At the DFT (r2SCAN) level, the vacancy-mediated Al self-diffusion jump in Al3Ir in P63/mmc, #194 (2.76 Å hop from the Al 4f site to a symmetry-equivalent site, Δr = (0.33, 0.67, -0.16) in fractional coordinates) (remark: not checked against measurements; the lattice has imaginary phonons in one or more functionals) shows a saddle-point energy relative to the initial state of 0.04 eV. According to DFT-PBEsol, the vacancy-mediated Zr self-diffusion jump in Zr2Si in I4/mcm, #140 (jump distance 2.96 Å, fractional displacement (-0.32, -0.32, 0)) (remark: not checked against measurements; not relaxed in its magnetic state) has a saddle-point energy relative to the initial state of 0.72 eV. At the DFT-PBEsol level, the hop of a single Mo impurity into an adjacent Ru vacancy in Ru in P63/mmc, #194 (jump distance 2.7 Å, fractional displacement (1, 1, 0)) (remark: not checked against measurements) shows a saddle-point energy relative to the initial state of 1.98 eV. According to DFT (r2SCAN), the hop of a single Ru impurity into an adjacent Ag vacancy in Ag in Fm-3m, #225 (jump distance 2.9 Å, fractional displacement (0, 0.5, 0.5)) (remark: not checked against measurements; sensitive to the k-points; not relaxed in its magnetic state) has a saddle-point energy relative to the initial state of 0.87 eV. At the DFT-PBEsol level, the hop of a single W impurity into an adjacent Rh vacancy in Rh in Fm-3m, #225 (jump distance 2.69 Å, fractional displacement (0, 0.5, 0.5)) (remark: not checked against measurements) shows a saddle-point energy relative to the initial state of 2.40 eV. According to DFT-PBEsol, the vacancy-mediated Si self-diffusion jump in Hf2Si in I4/mcm, #140 (jump distance 2.59 Å, fractional displacement (0, 0, -0.5)) (remark: not checked against measurements) has a saddle-point energy relative to the initial state of 1.64 eV. At the RPBE level, the vacancy-mediated Si self-diffusion jump in ZrSi in Cmcm, #63 (jump distance 3.77 Å, fractional displacement (-1, 0, 0)) (remark: not checked against measurements) shows a saddle-point energy relative to the initial state of 3.54 eV. At the RPBE level, the hop of a single Cu impurity into an adjacent Ir vacancy in Ir in Fm-3m, #225 (jump distance 2.72 Å, fractional displacement (0, 0.5, 0.5)) (remark: not checked against measurements) shows a saddle-point energy relative to the initial state of 0.77 eV. At the DFT-PBEsol level, the hop of a single Sn impurity into an adjacent Nb vacancy in Nb in Im-3m, #229 (jump distance 2.86 Å, fractional displacement (0.5, 0.5, 0.5)) (remark: not checked against measurements) shows a saddle-point energy relative to the initial state of 0.77 eV. At the RPBE level, the hop of a single Al impurity into an adjacent Ta vacancy in Ta in Im-3m, #229 (jump distance 2.86 Å, fractional displacement (0.5, 0.5, 0.5)) (remark: not checked against measurements) shows a saddle-point energy relative to the initial state of 0.59 eV. At the DFT-PBEsol level, the vacancy-mediated Hf self-diffusion jump in HfAl in Cmcm, #63 (jump distance 3.28 Å, fractional displacement (0.5, 0.17, 0.5)) (remark: not checked against measurements) shows a saddle-point energy relative to the initial state of 1.61 eV. At the DFT-PBEsol level, the vacancy-mediated Si self-diffusion jump in PtSi in Pnma, #62 (jump distance 3.56 Å, fractional displacement (0.14, -0.5, -0.5)) (remark: not checked against measurements; the crystal distorts easily, so it may depend on the cell) shows a saddle-point energy relative to the initial state of 1.54 eV.